Computed values

calcium orthogermanate (space group Fddd) by r2SCAN => theoretical VBM–CBM gap 4.32 eV
Rb2Al2Si3O10 (space group Fdd2) by r2SCAN => main Raman peak position 532 1/cm, percentage of the total Raman spectral area in the strongest line 17, scattering efficiency of the strongest Raman line 12 ×10⁻⁹ per cm per sr, spectrally integrated Raman efficiency (all bands) 70 ×10⁻⁹ per cm per sr, average electronic contribution to the dielectric constant 2.31